Simulation summary

Calculations on the gas-phase reaction HfI4 + cyclo[OSiH2OSiH2OSiH2] → Hf(OSiH2OSiH2OSiH2I)I3 (second reactant: a molecular model of a siloxane ring of three Si; surface modeled: silica) with transition-state theory with Eckart tunneling on ωB97M-V//ωB97X-D3(BJ) (remark: not checked against measurements) yield a log10 of the rate constant in cm³ molecule⁻¹ s⁻¹ (100 °C, high-pressure limit) of -23.0, a log10 of the rate constant in cm³ molecule⁻¹ s⁻¹ (200 °C, high-pressure limit) of -21.2, a log10 of the rate constant in cm³ molecule⁻¹ s⁻¹ (300 °C, high-pressure limit) of -20.1 and a log10 of the rate constant in cm³ molecule⁻¹ s⁻¹ (400 °C, high-pressure limit) of -19.2.

With r2SCAN, we obtain for the (Si_Zr + H_i) complex in monoclinic ZrO2 (No. 14) (in the q = -1 charge state) a Bader charge of O (mean over 2 atoms 2.0 Å from the defect's centre) of -1.50 e, a Bader charge of O (one atom 2.1 Å from the defect's centre) of -1.50 e, a Bader charge of O (mean over 3 atoms 2.5 Å from the defect's centre) of -1.30 e, a Bader charge of O (one atom 2.6 Å from the defect's centre) of -1.30 e, a Bader charge of Zr (mean over 2 atoms 3.4 Å from the defect's centre) of 2.65 e and a Bader charge of Zr (mean over 2 atoms 3.5 Å from the defect's centre) of 2.67 e.